First-principles data

We ran HSE06, intrinsic part, bands filled at 300 K on C₇Ta₁₃Ti (#143) (remark: two meshes differ by 65) and found that its HSE06 intrinsic SHC for a spin current polarized along its flow direction is 93 ħ/e S/cm.